Calculated properties

Formula; Symmetry; System; Theory; Remark; Ionization potential [eV]
tetragonal ordered Cd0.25Zn0.75Se; P-4m2, No. 115; (1 0 0) face, Zn2Se2 termination above CdZnSe2, from the bulk band edges; DFT-HSE06; -; 6.28
Sr2V2O7; P-1; (100) surface, ending in O over O and O, from the bulk band edges; DFT-r2SCAN; -; 6.76
monoclinic Zn2VO3(PO4); Cm, No. 8; (0 1 0) face, Zn termination above O, from the bulk band edges; DFT-r2SCAN; -; 7.45
tetragonal copper iron indium selenide CuFe2InSe4; I-42m, No. 121; (0 0 1) face, a half layer of Fe termination above 2 Se, from the bulk band edges; DFT-HSE06; -; 6.64
orthorhombic strontium tungsten oxide Sr2WO5; Pnma, No. 62; (1 0 0) face, a half layer of O termination above Sr, from the bulk band edges; DFT-HSE06; -; 6.17
monoclinic strontium calcium molybdenum oxide Sr2CaMoO6; P2_1/c, No. 14; (0 0 1) face, 2 O termination above CaMo, from the bulk band edges; DFT-HSE06; -; 6.77
Mg3P2; Ia-3; (110) surface, ending in Mg2P over Mg2P2, from the bulk band edges; DFT-HSE06; -; 5.34
natalyite (NaVSi2O6); -; (1 1 -1) face, NaO termination above Si, from the bulk band edges; r2SCAN+U; -; 5.62
LiTbO2; Pnma; (100) surface, ending in O over Tb, from the bulk band edges; DFT-r2SCAN; 4f levels left out; 6.81
Na2MgCl4; Pbam; (100) surface, ending in Cl over Cl and Na, from the bulk band edges; DFT-HSE06; -; 8.39
orthorhombic Tm(SeO3)Cl; Pnma, No. 62; (0 1 0) face, O termination above TmSeOCl, from the bulk band edges; DFT-HSE06; 4f levels left out; 8.46
Cd2TeSe; P-4m2; (001) surface, ending in half a plane of Cd over Se, from the bulk band edges; DFT-HSE06; -; 5.73
tetragonal lithium strontium nitride LiSrN; P4_2/mmc, No. 131; (1 0 0) face, a half layer of Sr2N termination above Li2N, from the bulk band edges; DFT-r2SCAN; -; 1.85
Sr2GdSbO6; P21/c; (10-1) surface, ending in O over O and O, from the bulk band edges; DFT-r2SCAN; -; 6.03
Ni2V2O7; P21/c; (100) surface, ending in O over O, from the bulk band edges; r2SCAN+U; -; 8.51
triclinic aluminum vanadium oxide AlVO4; P-1, No. 2; (0 0 1) face, 3 O termination above Al, from the bulk band edges; DFT-r2SCAN; -; 8.09
trigonal SrIrTeO6; P312, No. 149; (0001) face, a half layer of IrTe termination above 3 O, from the bulk band edges; DFT-r2SCAN; -; 5.61
Bi2Pt2O7; Fd-3m; (111) surface, ending in 3 O over BiPt3, from the bulk band edges; DFT-r2SCAN; -; 4.85
orthorhombic gadolinium ruthenium oxide Gd3RuO7; Cmcm, No. 63; (1 0 1) face, a half layer of O termination above O and O, from the bulk band edges; DFT-HSE06; -; 6.92
orthorhombic BaAgScSe2S; Cmcm, No. 63; (1 3 0) face, Ag termination above BaS, from the bulk band edges; DFT-r2SCAN; -; 4.30
orthorhombic lanthanum tin sulfide La2SnS5; Pbam, No. 55; (1 0 0) face, S termination above S and La, from the bulk band edges; DFT-HSE06; -; 6.08
orthorhombic Cs2Al2As2O7; Imm2, No. 44; (1 1 0) face, a half layer of CsO2 termination above As, from the bulk band edges; DFT-r2SCAN; -; 5.97
monoclinic ordered RuSe0.5S1.5; P2_1, No. 4; (0 1 0) face, SeS termination above 2 Ru, from the bulk band edges; DFT-HSE06; -; 5.82
BaY2PtO5; P4/mbm; (001) surface, ending in half a plane of O over Y2O, from the bulk band edges; DFT-HSE06; -; 6.61
rhombohedral CuTi2(PO4)3; R-3c, No. 167; (01-12) face, a half layer of Cu termination above O, from the bulk band edges; DFT-r2SCAN; -; 6.05
melilite-type Y2Be2GeO7; -; (1 0 1) face, BeO (out of BeO2) termination above O (out of BeO2) and YO, from the bulk band edges; DFT-HSE06; -; 8.21
triclinic Ba3Si2B6O16; P-1, No. 2; (0 1 0) face, Ba termination above O, from the bulk band edges; DFT-HSE06; -; 6.03
half-Heusler ScNiSb; F-43m, No. 216; (1 1 1) face, Sc termination above Ni, from the bulk band edges; DFT-HSE06; -; 3.45
MnGe(BO3)2; R-3; (10-14) surface, ending in O over O and B, from the bulk band edges; DFT-HSE06; -; 7.82
cubic lead tin telluride Pb7SnTe8; Fm-3m, No. 225; (3 1 1) face, a half layer of Pb termination above a half layer of Te, PbSn (out of Pb3Sn) and 4 Te, from the bulk band edges; DFT-HSE06; -; 4.16
monoclinic CuSe2O5; C2/c, No. 15; (3 1 0) face, Se (out of SeO2) termination above 3 O, 2 O (out of SeO2) and Cu2Se2, from the bulk band edges; r2SCAN+rVV10; -; 5.89
orthorhombic silver bismuth oxide Ag4Bi2O5; Pnna, No. 52; (0 0 1) face, Bi2O2 termination above Ag (out of AgO), O (out of AgO) and 2 O, from the bulk band edges; DFT-r2SCAN; -; 4.58